Crystal; System; Functional; Remark; Core-level C 1s binding-energy shift (relative to C bonded to 3 H and N in gaseous NMe3) [eV]; Initial-state part of the C 1s shift (relative to C bonded to 3 H and N in gaseous NMe3) [eV]; Final-state (screening) part of the C 1s shift (relative to C bonded to 3 H and N in gaseous NMe3) [eV]
OH-terminated amorphous SiO2 (4.1 OH nm⁻²); "C atom (in C3H10N, which has no bond to the surface; bonded to 3 H and N; one of 3 alike) of reacted NMe3 (turned into C3H10N (with H from the slab, with no bond to the surface)), coverage 0.69 per nm²"; r2SCAN ΔSCF on r2SCAN+rVV10 geometries; "not checked against measurements; one small patch, and a learned potential made the glass; the surface is metastable, as it has a lower form; other products may be lower"; 0.95; 1.60; -0.65